Calculated properties

* La3InS [Pm-3m]: DFT-LDA (remark: without LO-TO splitting) highest zone-center phonon frequency 377 cm⁻¹
* Mg3CdS4 [P-4m2]: HSE (remark: without LO-TO splitting) highest zone-center phonon frequency 398 cm⁻¹
* Zn2CoNi [C2/m]: r²SCAN (remark: without LO-TO splitting) highest zone-center phonon frequency 277 cm⁻¹
* Cd3Se2Te [P3m1], +3% biaxial strain in (0001), no Poisson relaxation: r²SCAN (remark: without LO-TO splitting) highest zone-center phonon frequency 183 cm⁻¹